First-principles data

crystal & symmetry & theory & result \\
\hline
cubic Ba4AgBi3O12 & Im-3m & r²SCAN & average Bader charge of Ag 1.01 e; average Bader charge of Ba 1.62 e; average Bader charge of Bi 2.47 e; average Bader charge of O -1.24 e \\
orthorhombic Ba3Pt3Sn & Cmcm & r²SCAN & PDOS(EF) of barium 5d orbitals per eV per atom of Ba 0.56; PDOS(EF) of platinum 5d orbitals per eV per atom of Pt 0.36; PDOS(EF) of tin 5s orbitals per eV per atom of Sn 0.028; PDOS(EF) of tin 5p orbitals per eV per atom of Sn 1.05 \\
Ba6Se3SBr2 & C2/m & r2SCAN+rVV10 & Ba–S nearest-neighbor distance 3.20 Å; Ba–Se nearest-neighbor distance 3.20 Å; Ba–Br nearest-neighbor distance 3.35 Å \\
triclinic C17H14ClNO2 & P-1 & r2SCAN+rVV10 & N-site Vzz -10.8 ×10²¹ V/m²; η of the EFG at N 0.85; magnitude of CQ(N) 5.33 MHz; position of the highest-frequency peak in the nitrogen NQR spectrum 5.13 MHz; Cl-site Vzz 34.8 ×10²¹ V/m²; η of the EFG at Cl 0.11 \\
Ti4Co2Ni3 & C2/m & r²SCAN & incompressibility 160 GPa \\
tetragonal MgNi2In & P4/mmm & r²SCAN & energy width ΔE of the hyperbolic window 0.00 eV; average interband contribution to Im(ε) in the 800–2500 nm range 15 \\
orthorhombic AgInSnSe4 & Imma & r2SCAN+rVV10 & m*h,b 0.60 m_e; a-axis hole effective mass 0.71 m_e; m*h,∥c 0.85 m_e \\
orthorhombic YAu & Cmcm & r²SCAN & Bader volume averaged over Y sites 16.1 Å3; Bader volume averaged over Au sites 31.5 Å3 \\